Calculated properties

GePTe3 (R-3) (+3% biaxial strain in the (0001) plane, other dimensions held) was studied in LDA, where its lowest optical phonon at the zone centre (negative if imaginary) equals 51.87 cm⁻¹.
RbKPdH2 (I4mm, tetragonal) was studied in PET-OMAD-S (machine-learned potential), where its lowest optical phonon at the zone centre (negative if imaginary) equals 51.96 cm⁻¹.
MgScTi (I4mm, tetragonal) was studied in PET-MAD-S 1.6 (machine-learned potential), where its lowest optical phonon at the zone centre (negative if imaginary) equals 175.0 cm⁻¹.
YNi2Ga2C (P4/mmm, tetragonal) was studied in r²SCAN, where its lowest optical phonon at the zone centre (negative if imaginary) equals 73.74 cm⁻¹.